DFT results

Cs₂La₂CoS₅ in R3m; r2SCAN+rVV10; magnetic moment 0.00 μB/atom
KClO₃ phase II; r²SCAN; magnetic moment 0.00 μB/atom
ThO₂ in P4/nmm; r²SCAN; magnetic moment 0.00 μB/atom
Ni6GaGe in P-6m2; r2SCAN+rVV10 (remark: the magnetic order is undecided); magnetic moment 0.07 μB/atom
TaMoC2 in P63/mmc; GGA-PBE; magnetic moment 0.00 μB/atom
Li2SiO3 in Cc; r²SCAN; magnetic moment 0.00 μB/atom
Ti₃VO₈ in C222; r²SCAN; magnetic moment 0.00 μB/atom
LuBiWO₆ in C2/m; HSE; magnetic moment 0.00 μB/atom
Ca₅Mn₃O₈ in F222; r2SCAN+U (remark: the magnetic order is undecided); magnetic moment 0.31 μB/atom
Rb2TaNbO6 in R3m; r2SCANh; magnetic moment 0.00 μB/atom
NaLuW₂O₈ in I-4; GGA-PBEsol; magnetic moment 0.00 μB/atom
Na₉Au₂Sb₄ in R-3m; r²SCAN; magnetic moment 0.00 μB/atom
Ta₂RuOs in I4/mmm; GGA-PBE; magnetic moment 0.00 μB/atom
Ti3O5 in C2/m; r²SCAN; magnetic moment 0.00 μB/atom
LiIn₃W₅O₂₀ in Pc; r²SCAN; magnetic moment 0.00 μB/atom
Ce2Co15Ga2 in R-3m; r²SCAN; magnetic moment 1.16 μB/atom
BeSiO₃ in Ama2; HSE; magnetic moment 0.00 μB/atom
SrTi(BO3)2 in R-3; r2SCANh; magnetic moment 0.00 μB/atom
LiSiBO₄ in I-4; r²SCAN; magnetic moment 0.00 μB/atom
Tl₃PS₄ in P-1; r2SCAN+rVV10; magnetic moment 0.00 μB/atom
Li₂BaTiO₄ in I-42m; r²SCAN; magnetic moment 0.00 μB/atom
CoMnO₂ in Fd-3m; r2SCAN+U; magnetic moment 0.00 μB/atom
CaGeSe2 in Pm; r2SCAN+rVV10; magnetic moment 0.00 μB/atom
TlAgSe in P4/nmm; r²SCAN; magnetic moment 0.00 μB/atom